Computed values

formula & symmetry & system & measured & method & remark & result \\
\hline
rutile-type ZrO2 & P42/mnm & - & ZrO2 (monoclinic baddeleyite, P21/c): density = 5850 kg/m³ (298 K); ZrO2 (monoclinic, P21/c): cohesive energy = 7.562 eV per atom (0 K) & r2SCAN & - & mass density 5.30 g/cm³; decomposition energy (negative if stable) 62 meV per atom; cohesive energy (E$_{coh}$) 7.45 eV atom⁻¹ \\
Er$_2$SnS$_5$ & Imm2 & - & - & r2SCAN & - & volume per atom 25.7 Å³/atom \\
La2NbRh3Be12 & P6/mmm & - & - & r2SCAN & - & ΔE$_f$ -0.39 eV atom⁻¹ \\
(110) CuNdCsTe$_3$ surface & Cmcm & - & - & r2SCAN+rVV10 & perhaps lowered by a distortion & surface energy per unit area 0.42 J m⁻² \\
CdBi$_2$Se$_4$ & R$\bar{3}$m & - & - & r2SCAN+D4 & - & ΔE$_f$ -0.52 eV atom⁻¹ \\
FeCo14Ge & P4/mmm & - & - & r2SCAN & - & volume per atom 11.1 Å³/atom \\
nitryl fluoride & Cmcm & - & - & r2SCAN+rVV10 & - & bulk elastic modulus 10 GPa \\
(0001) Be$_3$LiB$_4$N surface & P$\bar{6}$m2 & - & - & r2SCAN & - & workfunction 1.31 eV \\
Tl$_6$TeO$_{12}$ & R$\bar{3}$ & temperature: 300 & - & Boltzmann equation in PET-MAD, on a structure that the potential relaxed and DFT didn't & without scattering by electrons & lattice thermal conductivity along the b axis at 300 K from the Boltzmann transport equation with a machine-learning potential 2.84 W/mK; c-axis κ$_{lat}$ at 300 K from Boltzmann transport with a machine-learned force field 2.72 W/mK \\
Ag$_5$Ca & F$\bar{4}$3m & - & - & phonons alone in r2SCAN, at 300 K & - & r2SCAN electron mean free path at 300 K 11.2 nm \\
HfAlMn$_2$SiN$_5$ & P2$_1$ & - & - & r2SCAN & - & theoretical E$_{gap}$ 1.78 eV \\
Cu2SiTe3 & Pnma & - & - & HSE06 & - & theoretical E$_{gap}$ 0.82 eV \\
CsPt2As3 & R-3m & (0001) surface & - & r2SCAN & - & ionisation energy 2.47 eV \\
(30$\bar{1}$) vaterite-type ytterbium borate surface & C2/c & - & - & r2SCAN & - & surface energy per unit area 0.99 J m⁻² \\
Rh2SiSe3 & Pm & - & - & r2SCAN+rVV10 & - & ΔE$_f$ -0.58 eV atom⁻¹ \\
V$_2$Nb$_2$Ta$_4$LaSr$_7$O$_{24}$ & C2 & - & - & r2SCAN & - & theoretical E$_{gap}$ 0.00 eV \\
PtSiS & P2$_1$3 & - & - & r2SCAN+rVV10 & - & bulk elastic modulus 165 GPa \\
Li5MgHf18N24 & Cm & - & - & r2SCAN & - & modulus of rigidity 170 GPa; Young's modulus 409 GPa \\
InScTe$_3$ & Cmc2$_1$ & - & - & G0W0@r2SCAN, with spin-orbit coupling where it matters, averaged at 300 K, over all directions & - & G₀W₀ mean hole effective mass m$_h$* 0.43 mₑ \\
AgLaCaSb$_2$ & Cmc2$_1$ & - & - & r2SCAN & - & volume per atom 30.8 Å³/atom \\
(100) Al$_4$InN$_5$ surface & Cmc2$_1$ & - & - & r2SCAN+rVV10 & - & surface energy per unit area 2.38 J m⁻² \\
strontium dithionate & R$\bar{3}$ & - & - & r2SCAN & - & electronic dielectric constant 2.77; minimum optical phonon frequency at q = 0 51 cm-1; highest phonon frequency at Γ with the non-analytical term correction 1310 cm-1 \\
Zn$_3$Ag$_2$Cu & P$\bar{3}$m1 & - & - & r2SCAN & - & mass density 9.04 g/cm³; decomposition energy (negative if stable) 57 meV per atom; cohesive energy (E$_{coh}$) 2.36 eV atom⁻¹; electronic density of states at the Fermi level N(E$_F$) 0.24 per eV per atom \\
LiNbO3-type ZnTiO3 & R3c & (10-14) surface & - & r2SCAN & - & surface energy per unit area 1.26 J m⁻² \\
(10$\bar{1}$0) In$_2$SrAs$_2$ surface & P6$_3$/mmc & - & - & r2SCAN+rVV10 & - & surface energy per unit area 0.77 J m⁻² \\
Al$_2$Zn$_7$O$_{14}$H$_{14}$Br$_6$F$_4$ & P$\bar{1}$ & - & - & r2SCAN+rVV10 with independent particles and HSE06's gap, at 589 nm & - & refractive-index anisotropy Δn at 589 nm (when below the direct energy gap) 1.133 \\
Ag2BiNi2V2O8(AsO4) & Cc & - & - & r2SCAN+U & - & modulus of rigidity 34 GPa; Young's modulus 91 GPa \\
HfTe & P4/nmm & - & - & r2SCAN+rVV10 & - & theoretical E$_{gap}$ 0.00 eV \\
V$_2$NiSe$_6$ & C2/m & spin-orbit: if heavy & - & isotropic Eliashberg theory in r2SCAN & - & isotropic Eliashberg T$_c$ (r2SCAN, SOC-corrected where applicable) 0.6 K \\
Zn$_2$CdTeIBr$_3$ & C222$_1$ & - & - & r2SCAN & - & volume per atom 33.7 Å³/atom \\
TlGe$_2$Te$_3$ & P$\bar{3}$1m & - & - & r2SCAN+rVV10 & - & volume per atom 33.3 Å³/atom \\
ScGe$_3$ & Cmcm & - & - & the RPA on the rivals' mixture (on r2SCAN's orbitals) & - & RPA energy relative to competing phases 69 meV per atom \\